{"formula": "Rh₂La₆O", "sg": "P2₁/c", "xc": "r2SCAN meta-GGA", "La 5d PDOS at EF (states/eV/La atom)": 0.86, "La 4f PDOS at EF (states/eV/La atom)": 0.080, "Rh 4d PDOS at EF (states/eV/Rh atom)": 0.25, "O 2p PDOS at EF (states/eV/O atom)": 0.054}